Simulation summary

π-Mg₃FeAl₉Si₅ was studied in r2SCAN, where its rms displacement of Si along c at 298 K equals 0.093 Å and its root-mean-square displacement of silicon perpendicular to the c axis at 298 K equals 0.081 Å.
Within r2SCAN, La₂Ag₂O₂SeS (P4mm) is found to have an rms displacement of Ag along c at 298 K of 0.146 Å, a root-mean-square displacement of silver perpendicular to the c axis at 298 K of 0.153 Å, an rms displacement of La along c at 298 K of 0.083 Å, a root-mean-square displacement of lanthanum perpendicular to the c axis at 298 K of 0.075 Å, an rms displacement of O along c at 298 K of 0.097 Å and a root-mean-square displacement of oxygen perpendicular to the c axis at 298 K of 0.080 Å.
Ba₃CoRu₂O₉ (Cmcm) was studied in r2SCAN+U, where its root-mean-square displacement of ruthenium atoms along a at 298 K equals 0.060 Å, its square root of the b-axis mean-square displacement of Ru at 298 K equals 0.061 Å, its rms displacement of Ru along c at 298 K equals 0.061 Å, its root-mean-square displacement of oxygen atoms along a at 298 K equals 0.091 Å, its square root of the b-axis mean-square displacement of O at 298 K equals 0.089 Å and its rms displacement of O along c at 298 K equals 0.090 Å.
Within r2SCAN, Ga2Al2GeO8 (C2/m) is found to have a root-mean-square displacement of germanium atoms along a at 298 K of 0.065 Å, a square root of the b-axis mean-square displacement of Ge at 298 K of 0.051 Å, an rms displacement of Ge along c at 298 K of 0.057 Å, a root-mean-square displacement of oxygen atoms along a at 298 K of 0.074 Å, a square root of the b-axis mean-square displacement of O at 298 K of 0.062 Å and an rms displacement of O along c at 298 K of 0.073 Å.
Within r2SCAN, Na₃GaB₄O₉ (P2₁/m) is found to have a root-mean-square displacement of boron atoms along a at 298 K of 0.082 Å, a square root of the b-axis mean-square displacement of B at 298 K of 0.080 Å, an rms displacement of B along c at 298 K of 0.078 Å, a root-mean-square displacement of oxygen atoms along a at 298 K of 0.090 Å, a square root of the b-axis mean-square displacement of O at 298 K of 0.093 Å and an rms displacement of O along c at 298 K of 0.085 Å.
Within r2SCAN+U, CoFeGe₂O₆ (C2/c) is found to have a root-mean-square displacement of cobalt atoms along a at 298 K of 0.086 Å, a square root of the b-axis mean-square displacement of Co at 298 K of 0.073 Å, an rms displacement of Co along c at 298 K of 0.072 Å, a root-mean-square displacement of iron atoms along a at 298 K of 0.078 Å, a square root of the b-axis mean-square displacement of Fe at 298 K of 0.072 Å and an rms displacement of Fe along c at 298 K of 0.072 Å.
NaAl(CO₃)(OH)₂ (Imma) was studied in r2SCAN, where its root-mean-square displacement of hydrogen atoms along a at 298 K equals 0.156 Å, its square root of the b-axis mean-square displacement of H at 298 K equals 0.132 Å, its rms displacement of H along c at 298 K equals 0.149 Å, its root-mean-square displacement of carbon atoms along a at 298 K equals 0.091 Å, its square root of the b-axis mean-square displacement of C at 298 K equals 0.099 Å and its rms displacement of C along c at 298 K equals 0.078 Å.
BaSb2B4O12 (C2/c) was studied in r2SCAN, where its root-mean-square displacement of boron atoms along a at 298 K equals 0.072 Å, its square root of the b-axis mean-square displacement of B at 298 K equals 0.071 Å, its rms displacement of B along c at 298 K equals 0.092 Å, its root-mean-square displacement of oxygen atoms along a at 298 K equals 0.080 Å, its square root of the b-axis mean-square displacement of O at 298 K equals 0.080 Å and its rms displacement of O along c at 298 K equals 0.115 Å.
Mg₃(AsO₄)₂ (P2₁/c) was studied in r2SCAN, where its root-mean-square displacement of oxygen atoms along a at 298 K equals 0.092 Å, its square root of the b-axis mean-square displacement of O at 298 K equals 0.087 Å and its rms displacement of O along c at 298 K equals 0.096 Å.
LiMg(NH3)2(BH4)3 (P63/m) was studied in r2SCAN, where its rms displacement of N along c at 298 K equals 0.151 Å, its root-mean-square displacement of nitrogen perpendicular to the c axis at 298 K equals 0.189 Å, its rms displacement of H along c at 298 K equals 0.254 Å and its root-mean-square displacement of hydrogen perpendicular to the c axis at 298 K equals 0.254 Å.
SrMnSbO₆ (P312) was studied in r2SCAN+U, where its rms displacement of O along c at 298 K equals 0.105 Å and its root-mean-square displacement of oxygen perpendicular to the c axis at 298 K equals 0.099 Å.
Within r2SCAN, Nd₂MgIrO₆ (P2₁/c) is found to have a root-mean-square displacement of iridium atoms along a at 298 K of 0.055 Å, a square root of the b-axis mean-square displacement of Ir at 298 K of 0.053 Å, an rms displacement of Ir along c at 298 K of 0.053 Å, a root-mean-square displacement of oxygen atoms along a at 298 K of 0.081 Å, a square root of the b-axis mean-square displacement of O at 298 K of 0.080 Å and an rms displacement of O along c at 298 K of 0.080 Å.
Within r2SCAN+U, Ca₂CoWO₆ (P2₁/c) is found to have a root-mean-square displacement of tungsten atoms along a at 298 K of 0.058 Å, a square root of the b-axis mean-square displacement of W at 298 K of 0.057 Å, an rms displacement of W along c at 298 K of 0.057 Å, a root-mean-square displacement of oxygen atoms along a at 298 K of 0.082 Å, a square root of the b-axis mean-square displacement of O at 298 K of 0.081 Å and an rms displacement of O along c at 298 K of 0.082 Å.
Ti₅Ge₃O (P6₃/mcm) was studied in r2SCAN, where its rms displacement of Ti along c at 298 K equals 0.068 Å, its root-mean-square displacement of titanium perpendicular to the c axis at 298 K equals 0.062 Å, its rms displacement of Ge along c at 298 K equals 0.074 Å, its root-mean-square displacement of germanium perpendicular to the c axis at 298 K equals 0.059 Å, its rms displacement of O along c at 298 K equals 0.068 Å and its root-mean-square displacement of oxygen perpendicular to the c axis at 298 K equals 0.076 Å.
Within r2SCAN, CaZnGe₂O₆ (C2/c) is found to have a root-mean-square displacement of calcium atoms along a at 298 K of 0.101 Å, a square root of the b-axis mean-square displacement of Ca at 298 K of 0.087 Å, an rms displacement of Ca along c at 298 K of 0.075 Å, a root-mean-square displacement of zinc atoms along a at 298 K of 0.101 Å, a square root of the b-axis mean-square displacement of Zn at 298 K of 0.095 Å and an rms displacement of Zn along c at 298 K of 0.083 Å.
Within r2SCAN, YBO3 (Cmcm) is found to have a root-mean-square displacement of yttrium atoms along a at 298 K of 0.062 Å, a square root of the b-axis mean-square displacement of Y at 298 K of 0.061 Å, an rms displacement of Y along c at 298 K of 0.058 Å, a root-mean-square displacement of boron atoms along a at 298 K of 0.064 Å, a square root of the b-axis mean-square displacement of B at 298 K of 0.064 Å and an rms displacement of B along c at 298 K of 0.059 Å.
Na₃VO₃S (R3c) was studied in r2SCAN, where its rms displacement of Na along c at 298 K equals 0.128 Å, its root-mean-square displacement of sodium perpendicular to the c axis at 298 K equals 0.141 Å, its rms displacement of V along c at 298 K equals 0.099 Å, its root-mean-square displacement of vanadium perpendicular to the c axis at 298 K equals 0.103 Å, its rms displacement of O along c at 298 K equals 0.116 Å and its root-mean-square displacement of oxygen perpendicular to the c axis at 298 K equals 0.133 Å.
Ca₂Pt₃O₈ (C2/m) was studied in r2SCAN, where its root-mean-square displacement of oxygen atoms along a at 298 K equals 0.085 Å, its square root of the b-axis mean-square displacement of O at 298 K equals 0.078 Å and its rms displacement of O along c at 298 K equals 0.083 Å.
Within r2SCAN, CuMgScSe₃ (Cmcm) is found to have a root-mean-square displacement of scandium atoms along a at 298 K of 0.099 Å, a square root of the b-axis mean-square displacement of Sc at 298 K of 0.107 Å, an rms displacement of Sc along c at 298 K of 0.113 Å, a root-mean-square displacement of selenium atoms along a at 298 K of 0.108 Å, a square root of the b-axis mean-square displacement of Se at 298 K of 0.096 Å and an rms displacement of Se along c at 298 K of 0.103 Å.
Ca₂InVO₆ (P2₁/c) was studied in r2SCAN, where its root-mean-square displacement of vanadium atoms along a at 298 K equals 0.068 Å, its square root of the b-axis mean-square displacement of V at 298 K equals 0.069 Å, its rms displacement of V along c at 298 K equals 0.066 Å, its root-mean-square displacement of oxygen atoms along a at 298 K equals 0.084 Å, its square root of the b-axis mean-square displacement of O at 298 K equals 0.083 Å and its rms displacement of O along c at 298 K equals 0.085 Å.
Within r2SCAN+rVV10, Ag₂BeSiTe₄ (I4̄) is found to have an rms displacement of Te along c at 298 K of 0.124 Å and a root-mean-square displacement of tellurium perpendicular to the c axis at 298 K of 0.113 Å.
α-Co₂P₂O₇ was studied in r2SCAN+U, where its root-mean-square displacement of oxygen atoms along a at 298 K equals 0.088 Å, its square root of the b-axis mean-square displacement of O at 298 K equals 0.086 Å and its rms displacement of O along c at 298 K equals 0.095 Å.
Within r2SCAN, Sr₂Mg₂P₃ (C2/m) is found to have a root-mean-square displacement of strontium atoms along a at 298 K of 0.095 Å, a square root of the b-axis mean-square displacement of Sr at 298 K of 0.097 Å, an rms displacement of Sr along c at 298 K of 0.088 Å, a root-mean-square displacement of magnesium atoms along a at 298 K of 0.093 Å, a square root of the b-axis mean-square displacement of Mg at 298 K of 0.091 Å and an rms displacement of Mg along c at 298 K of 0.095 Å.
YPd₂B₂C (I4/mmm) was studied in r2SCAN, where its rms displacement of Y along c at 298 K equals 0.095 Å, its root-mean-square displacement of yttrium perpendicular to the c axis at 298 K equals 0.080 Å, its rms displacement of Pd along c at 298 K equals 0.093 Å, its root-mean-square displacement of palladium perpendicular to the c axis at 298 K equals 0.067 Å, its rms displacement of B along c at 298 K equals 0.098 Å and its root-mean-square displacement of boron perpendicular to the c axis at 298 K equals 0.091 Å.
Hf₃SnO₈ (P2) was studied in r2SCAN, where its root-mean-square displacement of oxygen atoms along a at 298 K equals 0.075 Å, its square root of the b-axis mean-square displacement of O at 298 K equals 0.075 Å and its rms displacement of O along c at 298 K equals 0.073 Å.
σ-Ta₂Al was studied in r2SCAN, where its rms displacement of Ta along c at 298 K equals 0.058 Å, its root-mean-square displacement of tantalum perpendicular to the c axis at 298 K equals 0.059 Å, its rms displacement of Al along c at 298 K equals 0.072 Å and its root-mean-square displacement of aluminum perpendicular to the c axis at 298 K equals 0.064 Å.
Within r2SCAN, CsCrO₃Cl (Pnma) is found to have a root-mean-square displacement of chlorine atoms along a at 298 K of 0.222 Å, a square root of the b-axis mean-square displacement of Cl at 298 K of 0.190 Å, an rms displacement of Cl along c at 298 K of 0.158 Å, a root-mean-square displacement of oxygen atoms along a at 298 K of 0.182 Å, a square root of the b-axis mean-square displacement of O at 298 K of 0.196 Å and an rms displacement of O along c at 298 K of 0.196 Å.
Within r2SCAN+rVV10, Ba₃In₂As₄ (C2/c) is found to have a root-mean-square displacement of arsenic atoms along a at 298 K of 0.105 Å, a square root of the b-axis mean-square displacement of As at 298 K of 0.096 Å and an rms displacement of As along c at 298 K of 0.119 Å.
Within r2SCAN, TiCrAs (P6̄2m) is found to have an rms displacement of Ti along c at 298 K of 0.072 Å, a root-mean-square displacement of titanium perpendicular to the c axis at 298 K of 0.073 Å, an rms displacement of Cr along c at 298 K of 0.088 Å, a root-mean-square displacement of chromium perpendicular to the c axis at 298 K of 0.068 Å, an rms displacement of As along c at 298 K of 0.064 Å and a root-mean-square displacement of arsenic perpendicular to the c axis at 298 K of 0.073 Å.
Li₂BaMg(PO₄)₂ (P3̄) was studied in r2SCAN, where its rms displacement of Li along c at 298 K equals 0.154 Å, its root-mean-square displacement of lithium perpendicular to the c axis at 298 K equals 0.096 Å, its rms displacement of Ba along c at 298 K equals 0.067 Å, its root-mean-square displacement of barium perpendicular to the c axis at 298 K equals 0.081 Å, its rms displacement of Mg along c at 298 K equals 0.071 Å and its root-mean-square displacement of magnesium perpendicular to the c axis at 298 K equals 0.078 Å.
Within r2SCAN+U, SrNi₂(PO₄)₂ (P1̄) is found to have a root-mean-square displacement of phosphorus atoms along a at 298 K of 0.063 Å, a square root of the b-axis mean-square displacement of P at 298 K of 0.075 Å, an rms displacement of P along c at 298 K of 0.071 Å, a root-mean-square displacement of oxygen atoms along a at 298 K of 0.086 Å, a square root of the b-axis mean-square displacement of O at 298 K of 0.095 Å and an rms displacement of O along c at 298 K of 0.091 Å.
Cs₂Mn₃Te₄ (Ibam) was studied in r2SCAN+rVV10, where its root-mean-square displacement of cesium atoms along a at 298 K equals 0.154 Å, its square root of the b-axis mean-square displacement of Cs at 298 K equals 0.151 Å, its rms displacement of Cs along c at 298 K equals 0.159 Å, its root-mean-square displacement of manganese atoms along a at 298 K equals 0.126 Å, its square root of the b-axis mean-square displacement of Mn at 298 K equals 0.127 Å and its rms displacement of Mn along c at 298 K equals 0.134 Å.